DFT results

GGA-PBE gives hexagonal Li6PAs [P-6m2, No. 187] (+1.5% (10-10) biaxial strain) a hole conductivity effective mass (directional harmonic mean) of 0.483 m_e, an elastic strain energy of 1.964 meV/atom and a mean in-plane stress σ∥ (positive = tensile) of 1.337 GPa.

r2SCAN meta-GGA gives orthorhombic HfP2S6 [Fdd2, No. 43] a hole conductivity effective mass (directional harmonic mean) of 1.623 m_e.

LAK gives Pb2Ge3C5 [C2] a hole conductivity effective mass (directional harmonic mean) of 0.274 m_e.

rSCAN predicts that LuTaN2F2 [P-4m2] (remark: doubtful) has a hole conductivity effective mass (directional harmonic mean) of 5.545 m_e.

GGA-PBEsol predicts that rhombohedral Pb2HfTiO6 [R3m, No. 160] has a hole conductivity effective mass (directional harmonic mean) of 0.612 m_e and a relative energy vs. the P4/mmm polymorph of -30.44 meV/atom.

LAK predicts that BiYAl2O6 [I-42m] (at 4 GPa) (remark: doubtful) has a hole conductivity effective mass (directional harmonic mean) of 1.330 m_e.

r2SCAN meta-GGA gives hexagonal Ge3Hf3N8 [P-6, No. 174] a hole conductivity effective mass (directional harmonic mean) of 1.364 m_e.

MS2 predicts that K2Bi4S7 [C2/c] (remark: doubtful) has a hole conductivity effective mass (directional harmonic mean) of 1.910 m_e.

GGA-PBEsol predicts that Ga2Al2PAs3 [Cm] (+2% uniaxial strain along [100], other dimensions held) has a hole conductivity effective mass (directional harmonic mean) of 0.177 m_e, an elastic strain energy of 3.609 meV/atom and a longitudinal stress in uniaxial tension (+) or compression (−) of 2.795 GPa.

PBE+U gives orthorhombic KLaZr2O6 [Pmm2, No. 25] (remark: doubtful) a hole conductivity effective mass (directional harmonic mean) of 2.056 m_e.

PBE+D3(BJ) predicts that monoclinic Hf2ZrS6 [C2/m, No. 12] (-1% (001) biaxial strain) has a hole conductivity effective mass (directional harmonic mean) of 0.626 m_e, an elastic strain energy of 2.446 meV/atom and a mean in-plane stress σ∥ (positive = tensile) of -1.740 GPa.

PBE+D3(BJ) predicts that monoclinic diphosphorus triselenide (P2Se3) [P2_1/c, No. 14] has a hole conductivity effective mass (directional harmonic mean) of 0.758 m_e, a Hill shear modulus of 15.13 GPa, a Young's modulus (Voigt–Reuss–Hill average) of 36.42 GPa and an isotropic Poisson ratio (VRH) of 0.204.

r²SCAN+rVV10 gives hexagonal ScPbPBr2 [P-6m2, No. 187] a hole conductivity effective mass (directional harmonic mean) of 1.299 m_e.

GGA-PBEsol predicts that orthorhombic AgLi3Se2 [Cmme, No. 67] (remark: doubtful) has a hole conductivity effective mass (directional harmonic mean) of 2.297 m_e.

GGA-PBE predicts that orthorhombic La3Ge2N3O4 [Immm, No. 71] has a hole conductivity effective mass (directional harmonic mean) of 1.326 m_e.

GGA-PBE predicts that orthorhombic BaCaTi2O6 [Amm2, No. 38] (-1% (001) biaxial strain) has a hole conductivity effective mass (directional harmonic mean) of 1.357 m_e, an elastic strain energy of 2.836 meV/atom and a mean in-plane stress σ∥ (positive = tensile) of -3.371 GPa.

GGA-PBEsol gives tetragonal La2ScAlO6 [I4/m, No. 87] (+1% (001) biaxial strain) a hole conductivity effective mass (directional harmonic mean) of 0.978 m_e, an elastic strain energy of 2.119 meV/atom and a mean in-plane stress σ∥ (positive = tensile) of 3.084 GPa.

GGA-PBEsol predicts that Na6SiWO8 [P2] (+1% biaxial strain in the (100) plane, other dimensions held) (remark: doubtful) has a hole conductivity effective mass (directional harmonic mean) of 3.017 m_e.

PBEsol+U predicts that orthorhombic hafnium(IV) silicate (HfSiO4) [Cmmm, No. 65] has a hole conductivity effective mass (directional harmonic mean) of 1.646 m_e.

GGA-PBE gives monoclinic Sc2InAlGaN5 [Cm, No. 8] a hole conductivity effective mass (directional harmonic mean) of 0.496 m_e.

GGA-PBEsol gives tetragonal BaAl2HfO6 [P4/mmm, No. 123] (remark: doubtful) a hole conductivity effective mass (directional harmonic mean) of 1.995 m_e.

mBJ gives cubic AgAl5Se8 [F-43m, No. 216] a hole conductivity effective mass (directional harmonic mean) of 0.955 m_e.

r2SCAN meta-GGA gives MgCdZn2S4 [Amm2] (+3.6% biaxial strain in the (010) plane) a hole conductivity effective mass (directional harmonic mean) of 0.475 m_e, an elastic strain energy of 20.32 meV/atom and a mean in-plane stress σ∥ (positive = tensile) of 4.231 GPa.

PBEsol+U gives monoclinic HfZrGe2O8 [Pm, No. 6] a hole conductivity effective mass (directional harmonic mean) of 1.784 m_e.

SCAN predicts that orthorhombic Al2PAs [Pmn2_1, No. 31] has a hole conductivity effective mass (directional harmonic mean) of 0.364 m_e.

r2SCAN meta-GGA predicts that orthorhombic In2GaAlSb4 [Pmm2, No. 25] has a hole conductivity effective mass (directional harmonic mean) of 0.074 m_e.

GGA-PBEsol predicts that rhombohedral ScInGa2O6 [R3, No. 146] (-1.5% (0001) biaxial strain) (remark: doubtful) has a hole conductivity effective mass (directional harmonic mean) of 1.955 m_e.

mBJ gives MgCdGeSiO6 [R3] (-3% biaxial strain in the (0001) plane) (remark: doubtful) a hole conductivity effective mass (directional harmonic mean) of 1.978 m_e.

GGA-PBE predicts that InSc2AlN4 [P3m1] has a hole conductivity effective mass (directional harmonic mean) of 0.833 m_e.

DFT-LDA predicts that monoclinic CdZnNb2Se7 [C2, No. 5] has a hole conductivity effective mass (directional harmonic mean) of 0.348 m_e.

GGA-PBEsol gives rhombohedral SnSi3O8 [R3m, No. 160] a hole conductivity effective mass (directional harmonic mean) of 2.175 m_e.

As measured, unstrained AgBr (Fm-3m) has a hole mass of 1.1 m_e (polaron mass, cyclotron resonance). GGA-PBE gives cubic silver monobromide (AgBr) [F-43m, No. 216] (+0.5% (001) biaxial strain) a hole conductivity effective mass (directional harmonic mean) of 0.582 m_e, an elastic strain energy of 0.057 meV/atom and a mean in-plane stress σ∥ (positive = tensile) of 0.062 GPa.